MoTiN in P4/mmm
functional: PET-OMat-S (machine-learned potential)
frequency of the lowest Γ-point optical mode (negative values denote imaginary frequencies): 214.4 cm^-1

Ga₅InNPSb₄ in Pmm2
functional: r²SCAN
frequency of the lowest Γ-point optical mode (negative values denote imaginary frequencies): 46.36 cm^-1

MnScAgCl₆ in P312
functional: DFT-LDA
maximum site-projected spin moment: 4.274 Bohr magnetons

Ag₂MgSiS₄ in I4̄
functional: r²SCAN
bulk modulus K: 63 GPa

HfScMg in P4/nmm
functional: GGA-PBEsol
C33: 89.82 GPa
C44: 55.40 GPa
direction-averaged Drude plasma frequency: 3.376 eV
bare in-plane plasma frequency ωp,ab: 3.886 eV
unscreened plasma frequency along c: 1.995 eV
bulk resistivity × MFP, directional mean: 17.45 10⁻¹⁶ Ω m²

VTa₂HfC₂ in Pm
functional: HSE
calculated electronic band gap: 0.00 eV

Na₄SeS₃ in P3m1
functional: r²SCAN
harmonic mean of the directional hole effective masses: 0.926 m_e
highest Gamma-point phonon wavenumber of the calculated cell: 443.2 cm^-1
ΔH_mix relative to NaSe (P63/mmc) and NaS (P63/mmc): 6.465 meV/atom

Ga₃PtPd₂Zr₃Li₃ in Imm2
functional: optB88-vdW
remark: doubtful: it includes the strain energy of another functional's geometry
ΔH_mix relative to LiZrPtGa (F4̄3m) and LiZrPdGa (F4̄3m): 0.216 meV/atom

TiZr₂HfN₄ in Pmm2
functional: GGA-PBEsol
Debye temperature from elastic constants: 626.9 K

AlGaIn₂As₃P in Cm, under biaxial strain of -2% in the (001) plane
functional: r²SCAN
E(ε) − E(0): 7.744 meV/atom
avg. in-plane stress (+ = tension): -2.549 GPa

Sr₂BaLi₃P₃ in R32
functional: HSE
remark: doubtful: it includes the strain energy of another functional's geometry
ΔH_mix relative to LiSrP (P6̄m2) and LiBaP (P6̄m2): 6.672 meV/atom

AlNiSc₂ in P4/mmm
functional: GGA-PBEsol
atomic volume: 17.1 Å3/atom